Calculated properties

We ran r²SCAN on B on C's site next to a vacancy of C in C (space group Fd-3m) (net spin 1 μB at charge -2 and 0 μB at charge -3) (remark: the pair isn't bound at some charges; an unsure charge correction; one charge would lose its carrier to a band) and found that its mass-weighted lattice relaxation ΔQ between the -2 and -3 charge states is 0.64 amu^½ Å and its peak atomic displacement for the -2/-3 charge-state pair is 0.13 Å.
When O-site N (N_O) in monoclinic zirconium dioxide (space group P21/c) (on O bonded to 3 Zr at 2.09 Å on average, magnetization 0 μB per cell at charge +5 and 1 μB per cell at charge +4) is calculated with r²SCAN (remark: it has rearranged away from the named sites), the mass-weighted lattice relaxation ΔQ between the +5 and +4 charge states is 2.16 amu^½ Å and the peak atomic displacement for the +5/+4 charge-state pair is 0.24 Å.
We ran HISS on Ti on Zn's site in zinc-blende ZnS (space group F-43m) (net spin 1 μB at charge +1 and 2 μB at charge 0) and found that its mass-weighted lattice relaxation ΔQ between the +1 and 0 charge states is 1.73 amu^½ Å and its peak atomic displacement for the +1/0 charge-state pair is 0.09 Å.
We ran HSE on interstitial H next to interstitial O in zinc-blende SiGe (space group F-43m) (an ordered alloy, net spin 1 μB at charge 0 and 0 μB at charge -1) (remark: one charge is never the lowest (negative U)) and found that its mass-weighted lattice relaxation ΔQ between the 0 and -1 charge states is 3.67 amu^½ Å and its peak atomic displacement for the 0/-1 charge-state pair is 0.34 Å.
When O_i near the a-HfO2/a-InGaZn4O7 interface (0.1 Å from interface 2 on the amorphous InGaZn4O7 side, 2 O neighbours at q = +2, 1 Ga, 1 Hf and 1 Zn neighbours at q = -2) is calculated with HSE (remark: one site in one model; the glass itself may hold the carrier; not converged with the cell's size; this method missed its lab check; includes rebonding), the 1D configuration coordinate offset ΔQ, charge states 0/-2 is 17.6 amu^½ Å.
When Ti-site Tc (Tc_Ti) in antiferrodistortive STO (net spin moment: 1 μB for charge +2, 2 μB for charge +1) is calculated with HISS (remark: depends on the cell's size; may include a distortion of the host itself), the mass-weighted lattice relaxation ΔQ between the +2 and +1 charge states is 1.67 amu^½ Å and the peak atomic displacement for the +2/+1 charge-state pair is 0.11 Å.
We ran r²SCAN on interstitial O adjacent to a substitutional Al dopant (O_i–Al_Si) in silicon-I (net spin moment: 1 μB for charge 0, 0 μB for charge -1) (remark: one charge is never the lowest (negative U)) and found that its mass-weighted lattice relaxation ΔQ between the 0 and -1 charge states is 0.95 amu^½ Å and its peak atomic displacement for the 0/-1 charge-state pair is 0.07 Å.
We ran DD-r2SCAN on a Si-on-C antisite adjacent to Si-site Mg (Si_C–Mg_Si) in 4H-silicon carbide (space group P63mc) (kk configuration on the C and Si sublattices, M = 1 μ_B (q = +1) and 0 μ_B (q = 0), metastable structure at q = +1) (remark: one charge is never the lowest (negative U)) and found that its mass-weighted lattice relaxation ΔQ between the +1 and 0 charge states is 0.83 amu^½ Å and its peak atomic displacement for the +1/0 charge-state pair is 0.11 Å.
We ran HSE on interstitial H near the interface of Al2SiO5 on GaN(0001) (2.3 Å into the amorphous Al2SiO5 from interface 2, the N face, (000-1), of GaN against Al2SiO5, bonded to 2 O at charge +1, bonded to 1 Al at charge -1) (remark: one site in one model; a metastable level; the H stays a proton, with its electrons on the stack's own atoms; this method missed its lab check; includes rebonding) and found that its 1D configuration coordinate offset ΔQ, charge states 0/-1 is 10.1 amu^½ Å.
We ran r²SCAN on Y-site Ge (Ge_Y) in cubic yttria (space group Ia-3) (on Y bonded to 6 O at 2.28 Å on average, magnetization 0 μB per cell at charge +1 and 1 μB per cell at charge 0) (remark: one charge is never the lowest (negative U)) and found that its mass-weighted lattice relaxation ΔQ between the +1 and 0 charge states is 4.58 amu^½ Å and its peak atomic displacement for the +1/0 charge-state pair is 0.83 Å.
When Al-site C (C_Al) in wurtzite aluminum nitride (space group P63mc) (net spin moment: 0 μB for charge +1, 1 μB for charge 0) is calculated with HISS, the mass-weighted lattice relaxation ΔQ between the +1 and 0 charge states is 3.74 amu^½ Å and the peak atomic displacement for the +1/0 charge-state pair is 0.62 Å.
We ran HSE on a vacant O site adjacent to Hf-site Sr (Va_O–Sr_Hf) in baddeleyite-type hafnia (O site type: 3 × Hf at mean 2.08 Å, spin polarization 0 μB at q = +2 and 1 μB at q = +1, metastable minimum used for q = +2) (remark: may be a broken-symmetry spin state; one charge is never the lowest (negative U)) and found that its mass-weighted lattice relaxation ΔQ between the +2 and +1 charge states is 5.47 amu^½ Å and its peak atomic displacement for the +2/+1 charge-state pair is 0.27 Å.